Computed values

Calculations on RbHCl$_{2}$ (I4/mcm) with DFT (LDA) yield an electron effective mass of 0.41 m0.
Calculations on ZnMgSi$_{2}$As$_{4}$ (I$\bar{4}$) with DFT-PBEsol (remark: doubtful) yield an electron effective mass of 0.15 m0.
Calculations on Zn$_{2}$HgCd$_{5}$Se$_{8}$ (P3m1) with AM05 (remark: doubtful: the gap is so narrow that the bands may be inverted) yield an electron effective mass of 0.04 m0.
With DFT-r2SCAN, we obtain for ZrHfBa$_{2}$N$_{4}$ (I$\bar{4}$) (remark: doubtful) an electron effective mass of 0.86 m0.
Calculations on Au$_{2}$Rb$_{2}$Se$_{3}$S (Amm2) with r2SCAN+rVV10 yield an electron effective mass of 0.66 m0.
Calculations on CuRbSe (I4/mmm) with AK13 yield an electron effective mass of 1.52 m0.
Calculations on SnB$_{2}$O$_{3}$H$_{2}$ (P31m) with r2SCAN+rVV10 yield an electron effective mass of 1.24 m0.
Calculations on NbGaSr$_{2}$O$_{6}$ (I4/m) with DFT-PBEsol (remark: doubtful) yield an electron effective mass of 1.56 m0.
With DFT-PBEsol, we obtain for RuTaAs (F$\bar{4}$3m) an electron effective mass of 0.25 m0.
With optB88-vdW, we obtain for TiHf$_{2}$Se$_{3}$S$_{3}$ (P1) (remark: doubtful) an electron effective mass of 0.58 m0.
Calculations on CaSrBaAs$_{2}$ (Cmc2$_{1}$) with TASK yield an electron effective mass of 0.46 m0.
Calculations on GaInS$_{3}$ (P2$_{1}$/m) with rVV10 (remark: doubtful) yield an electron effective mass of 0.19 m0.